DFT results

1. gas-phase dissociation MnCp(CO)(PF3) → Mn(CO)(PF3) + Cp: ωB97M-V//ωB97X-D3(BJ) (remark: not checked against measurements; a ground state's spin is unsure) bond dissociation energy (BDE) at 0 K 3.97 eV
2. gas-phase dissociation NbCl5(NCMe) → NbCl5 + MeCN, NCMe: acetonitrile: PBE0-D3(BJ)//ωB97X-D3(BJ) (remark: not checked against measurements) bond dissociation energy (BDE) at 0 K 0.74 eV
3. gas-phase dissociation SbH(iPr)2 → Sb(iPr)2 + H: ωB97M-V//ωB97X-D3(BJ) (remark: not checked against measurements) bond dissociation energy (BDE) at 0 K 2.82 eV
4. gas-phase dissociation Hf(iPr)(NMe2)3 → Hf(iPr)(NMe2)2 + NMe2: ωB97M-V//ωB97X-D3(BJ) (remark: not checked against measurements) bond dissociation energy (BDE) at 0 K 4.32 eV